First-principles data

Within HSE06, Cu2PbGeCl6 [R-3] (remark: doubtful: the cell's symmetry or starting geometry may have kept it from a lower structure) is found to have a volume of 26.2 Å³ per atom.